| Compound | Symmetry | Case | Functional | Remark | Result |
|---|---|---|---|---|---|
| SrCa3O4 (strontium calcium oxide) | Pm-3m | biaxially strained by +1% in the (001) plane | PBEsol+D3(BJ) | - | static k value 20.6 |
| TaRuRhCu | Pmmm | - | r2SCAN+rVV10 | - | volume 13.9 Å³/atom |
| GeSi3 | R-3 | - | MS-B86bl | - | volume 18.9 Å³/atom |
| NaZnAs | P-6m2 | - | hybrid DFT (HSE06) | - | density 3.930 g/cc; mean nearest-neighbor separation 2.710 Å; lattice parameter a 4.159 Å; lattice parameter c 4.606 Å; average distance from the Na site to its 12 nearest neighbors 3.327 Å |
| CuSiP2 | I-42d | - | r2SCAN+SOC | - | volume 17.7 Å³/atom |
| Ga2Al2Te5S | Cm | - | MACE-MPA-0+D3(BJ) (machine-learned potential) | doubtful: this method may have relaxed the cell to another structure than the given one | heat of formation -0.42 eV atom⁻¹ |
| Mg-Ta-Pt compound MgTaPt2 | P4/mmm | - | DFT (LDA) | - | average DOS within approximately ±0.2 eV of the Fermi level 0.351 states/eV per atom; average Fermi velocity 6.783 10⁵ m/s |
| SrLa2AlO (strontium lanthanum aluminum oxide) | P4/mmm | - | optB86b-vdW | - | volume 25.6 Å³/atom |
| TaWMo2P4 (tantalum tungsten molybdenum phosphide) | Pmm2 | - | DFT (r2SCAN) | - | total EPC strength λ 0.312; electron mean free path at 300 K 7.439 nm |
| ZnGa3Si4 (zinc gallium silicide) | Imm2 | - | hybrid DFT (HSE06) | - | average DOS within approximately ±0.2 eV of the Fermi level 0.290 states/eV per atom |
| Ge2Si2C | R3m | - | DFT (LDA) | - | heat of formation 0.38 eV atom⁻¹ |
| WTaSi2C4 | P3m1 | - | SG4 | - | heat of formation 0.13 eV atom⁻¹ |
| Nb-Ru compound NbRu3 | P63/mmc | at the lattice parameters of WRu3 | r2SCAN+rVV10 | - | average DOS within approximately ±0.2 eV of the Fermi level 1.267 states/eV per atom |
| Cd3PbSe4 | R3m | - | optB88-vdW | - | directionally averaged hole effective mass (harmonic mean) 0.780 m_0 |
| Hg2ZnRb3Cs3Te3 | Imm2 | - | DFT (LDA) | doubtful: it includes the strain energy of another functional's geometry | heat of formation -0.64 eV atom⁻¹ |
| Ga4TeSeS2 | Cm | +1% biaxial strain in the (100) plane | HSE06+D3(BJ) | - | calculated bandgap energy 1.46 eV |